Simulation summary

Cs3AuBr2 (space group I4/mmm), on the lattice of Cs3AuI2
functional: DFT-r2SCAN
frequency of the lowest Γ-point optical mode (negative values denote imaginary frequencies): 20.40 1/cm

BaRh2As (space group R-3m), on the lattice of BaRh2Sb
functional: DFT-HSE06
theoretical energy gap: 0.00 eV